formula  symmetry  functional  result
β-ZrI2  -  r2SCAN+rVV10  hole density of states mass 1.3 m_e; effective density of valence states at 300 K 3.7e+19 per cm³; distance to the next valence band 0.20 eV
CuIn2  #70  r2SCAN  interband ε2 (0.5 eV) 161; interband ε2 (0.75 eV) 78; interband ε2 (1 eV) 51; interband ε2 (1.25 eV) 46; interband ε2 (1.5 eV) 41; interband ε2 (2 eV) 25
NdIr2Ge2  P4/nmm  r2SCAN  mean interband ε2 from 800 to 2500 nm 32
C14 Laves phase Na2Ba  #194  r2SCAN  elastic constant (C11) 14.8 GPa; elastic constant (C12) 6.5 GPa; elastic constant (C13) 4.1 GPa; elastic constant (C33) 15.9 GPa; elastic constant (C44) 5.0 GPa